DFT results

SiF₄/Ru(0001)
functional: optB88-vdW//rev-vdW-DF2
remark: the same calculation in rev-vdW-DF2 missed its lab check on binding energies
adsorption Gibbs free energy ΔG_ads(T, p) at T = 200 °C and p = 10 Pa, harmonic approximation: 0.77 eV
adsorption Gibbs free energy ΔG_ads(T, p) at T = 300 °C and p = 10 Pa, harmonic approximation: 0.98 eV
adsorption Gibbs free energy ΔG_ads(T, p) at T = 400 °C and p = 10 Pa, harmonic approximation: 1.19 eV

a-InGaZnO₄ with a surface OH coverage of 6.9 per nm², reaction SiMe3(NMe2) → SiMe3* + NMe2* (SiMe3(NMe2) = (dimethylamino)trimethylsilane), 1.16 nm² supercell
functional: rev-vdW-DF2//r²SCAN+rVV10
remark: r2SCAN+rVV10 missed its lab check on barriers; a lower path may exist; one patch of a glass that a learned potential made; the slab has a lower form
activation energy Ea referenced to the adsorbed state: 0.82 eV
transition-state level, with the zero of energy at the separated reactants: -0.06 eV

polar orthorhombic (Pca21) HfO2 with Y on 6.25% of the cation sites and Ta on 6.25% of the cation sites, stress-free, one quasi-random Hf28Y2Ta2O64 cell, uniform polarization reversal with oxygen crossing the cation planes, through Pbcm
functional: HSE06 on r²SCAN+rVV10 geometries
remark: not checked against measurements
ΔEsw (switching barrier): 190.8 meV per formula unit

α-cristobalite SiO2(101) with 4.9 single silanols per nm², O atom (in CHNO; bonded to C; accepting 2 H bonds from O) of reacted HNCO (turned into CH2NO2 (with OH from the slab, on Si)), coverage 0.61 per nm²
functional: r²SCAN on r²SCAN+rVV10 geometries
remark: other products may be lower
ground-state q_Bader(O): -1.24 e
Bader charge on core-ionised O, counting the hole's positive charge: -0.69 e
adsorbate Bader electron gain in the core-hole state (overstates charge transfer): 0.30

clean Si(001)-(2×1) surface, band of the torsion of SiH2 bonded to Si (mixed with the rock of SiH2 bonded to Ge and Si; Ge-Si stretch of SiH2 bonded to Ge and Si; the higher in wavenumber of 2 such; one mode per cell) at the reacting site after the step Si2H6(g) → Si2H5* + H* (at the two atoms of one dimer (bare Si and bare Ge)), cell area 2.4 nm²
functional: GGA-PBEsol
remark: not checked against measurements; the product may have lower forms; rough, from few k-points
in-plane IR intensity per cell (x + y): 15 km/mol

W_Ga-H complex near the a-HfO₂/a-InGa₃Zn₂O₈ interface, a-InGa₃Zn₂O₈ side of interface 1, d = 1.5 Å
functional: TASK
remark: one site in one model; shallow levels aren't counted; includes a wider rearrangement of the stack
charge state stable throughout the band gap of amorphous InGa₃Zn₂O₈: 4 e

bare Cu(111), reaction MoCl5 → MoCl4* + Cl* at a full inhibitor layer of 3-hexyne (bound by hexyne → C6H9* + ½ H2; 2.7 per nm²), 1.48 nm² cell
functional: optB88-vdW//r²SCAN+rVV10
remark: not checked against measurements; the inhibitors move aside, over an unknown barrier
reaction energy with the products still adsorbed, referenced to the separated reactants: -2.09 eV

MoO₂Br/Mo(110)
functional: detailed balance with unit sticking on optB88-vdW//rev-vdW-DF2
remark: the same calculation in rev-vdW-DF2 missed its lab check on binding energies; some starts fell apart, so it may be short-lived
log10(kd/s⁻¹) for desorption at 200 °C: -40.0
log10(kd/s⁻¹) for desorption at 300 °C: -29.8
log10(kd/s⁻¹) for desorption at 400 °C: -22.6